DFT results

| crystal | case | method | remark | result |
|---|---|---|---|---|
| Si dangling bond with three O back-bonds near the nitrided SiO2/Si0.75Ge0.25(110) interface, with the Si0.75Ge0.25 strained to Si | 6.1 Å into the amorphous SiO2 from interface 1, total charge 0, reaction: Si• + HF → Si-F + H | HISS | one path at one site in one model; the released atom ends up bonded, not free; not checked against measurements | transition-state energy relative to the isolated neutral dangling bond and gas-phase HF 0.84 eV; final-state energy relative to the isolated neutral dangling bond and gas-phase HF -1.96 eV |
| near-interface Si dangling bond (back bonds: 2 Si, 1 O) in Al2O3 on Si(001) | 0.6 Å into the Si from interface 2, the lower (001) face of Si against Al2O3, total charge 0, reaction: Si• + HF → Si-F + H | r²SCAN | one path at one site in one model; the released atom ends up bonded, not free; an end point may not be fully relaxed; more than one step, with one saddle converged; not checked against measurements | transition-state energy relative to the isolated neutral dangling bond and gas-phase HF 0.82 eV |